Computed values

| crystal | space group | system | theory | remark | result |
|---|---|---|---|---|---|
| Hf6Sn2As | P-62m | - | DFT-r2SCAN | - | density of states at the Fermi energy including spin-orbit interaction 0.31 per eV per atom |
| tetragonal Fe1 Ni14 P1 | P4/mmm, #123 | - | DFT-r2SCAN | - | electronic DOS at the Fermi energy 1.13 per eV per atom |
| KVF4 | Pna21 | - | r²SCAN+U | - | Bader volume averaged over K sites 19.1 Å3; Bader volume averaged over V sites 7.8 Å3; Bader volume averaged over F sites 15.1 Å3 |
| delafossite AgCoO2 | R-3m, #166 | - | r²SCAN+U | - | nearest-neighbour Co–O distance 1.91 Å; nearest-neighbour Ag–O distance 2.10 Å |
| triclinic B6 In1 Mn1 O18 Sr6 | P-1, #2 | - | DFT-HSE06 | - | calculated band gap 3.02 eV |
| Y3AgN | Imma | - | DFT-r2SCAN | metallic, and in good metals electrons carry most of the heat | Pugh ratio (K/G) 1.96; longitudinal wave speed c_L 5.03 km/s; speed of sound (transverse waves) 2.77 km/s; average sound speed v_avg 3.09 km/s; Debye temperature 330 K; κ_min 0.76 W m-1 K-1 |
| double perovskite Ba2ScOsO6 | - | - | DFT-r2SCAN | - | magnetization M 0.00 μB/atom |
| trigonal Eu5 Nb4 O15 | P-3m1, #164 | Eu-151 Mossbauer data | DFT-r2SCAN | - | average isomer shift relative to EuF3 -12.4 mm/s |
| monoclinic Mo2 S4 V1 | C2/c, #15 | - | DFT-r2SCAN | - | CB effective mass m_e* at 16° from the a* direction 2.0 m0; electron effective mass along b 2.6 m0; effective electron mass at 16° to the c direction 5.5 m0 |
| Na3Y2RhO6 | C2/m | - | DFT-r2SCAN | - | effective mass of electrons in the [101] direction 1.4 m0; electron effective mass along b 3.3 m0; m_e* (2° from [10−1]) 6.3 m0 |
| orthorhombic Cu6 Sc5 Ti1 | Immm, #71 | - | DFT-r2SCAN | - | Bader volume averaged over Sc sites 11.6 Å3; Bader volume averaged over Ti sites 11.2 Å3; Bader volume averaged over Cu sites 21.4 Å3 |
| orthorhombic Dy1 Ni1 Si2 | Cmcm, #63 | - | DFT-r2SCAN | - | nearest-neighbour Ni–Si distance 2.25 Å; nearest-neighbour Dy–Si distance 3.00 Å |